Computed values

[rev-vdW-DF2] rhombohedral Ge1 Sb2 Se1 Te3 in R3m, #160, two-dimensional structure, layer count 1 (remark: doubtful: the gap is so narrow that the bands may be inverted): mean electron mass = 0.10 electron masses
[MACE-MPA-0+D3(BJ) (machine-learned potential)] cubic O8 Si1 Sn1 Zn4 in F-43m, #216: shear modulus (Hill average) = 46.84 GPa, Young's modulus (Hill average) = 128.6 GPa, elastic constant C11 = 206.1 GPa, elastic constant C12 = 149.3 GPa, elastic constant C44 = 65.53 GPa, highest zone-centre vibration of the computed cell = 728.3 cm⁻¹
[DFT (LDA)] rhombohedral aluminium trifluoride, neutral fluorine self-interstitial, 32-atom supercell, Al-rich conditions (remark: doubtful: it includes the strain energy of another functional's geometry): defect formation energy = 6.39 eV
[MACE-MPA-0 (machine-learned potential)] HfSn3S8 in R-3m, In substituting for Sn, 1 in 6: substitution energy = 0.46 eV
[rev-vdW-DF2] monoclinic Nb1 Se4 W1 in Cm, #8, two-dimensional structure, layer count 1: energy of formation = -0.62 eV per atom
[PBE+D3(BJ)] monoclinic Hf1 S2 Se2 Sn1 in Pm, #6, two-dimensional structure, layer count 1: cleavage energy = 0.35 J/m²
[HSE06@PBE] ordered Cd0.25Zn0.75S, (11-20) thin film, around 8 Å in thickness, indices relative to the ordered structure's axes, outermost S exchanged for Te: ionization potential = 6.67 eV
[PBE+D3(BJ)] trigonal ordered SnS0.5Se1.5 in P-3m1, #164, substitutional niobium impurity at the tin site (next to 6 Se), doped with 8.33% niobium: calculated gap between filled and empty levels = 0.000 eV
[PET-OMAD-S+D3(BJ) (machine-learned potential)] orthorhombic diantimony triselenide in Pnma, #62, two-dimensional structure, layer count 1: cleavage energy = 0.90 J/m²
[PET-OMat-S (machine-learned potential)] zirconium sulfocarbide MAX phase, (11-20) facet, 8.6 Å thick: surface energy = 2.06 J/m²
[DFT-PBEsol] tetragonal Hf1 O6 Pb1 Sr1 Ti1 in I-4, #82, substitutional nickel impurity at the titanium site, substitution level 1/4: lattice constant a = 5.598 Å, lattice constant c = 8.022 Å, mean distance from the doped site to its 6 nearest neighbours = 1.899 Å, change in volume per atom = -1.413 %
[DFT-PBEsol] monoclinic In1 N3 Sc2 in C2/m, #12, neutral nitrogen monovacancy (next to 2 In and 4 Sc), supercell size: 36 atoms, reference: pure elements: defect formation energy = 2.58 eV